ordered Mg0.5Zn0.5I2 (space group P2/m)
functional: r²SCAN+rVV10
remark: doubtful: it includes the strain energy of another functional's geometry
MgI2–ZnI2 mixing energy (P-3m1 endmembers as reference): 5.316 meV/atom